{"formula": "monoclinic ordered PtGe0.125Si0.875", "sg": "Pm, No. 6", "case": "under biaxial strain of +3% in the (100) plane", "xc": "SevenNet-0 (machine-learned potential)", "volume per atom [Å³/atom]": 15.9}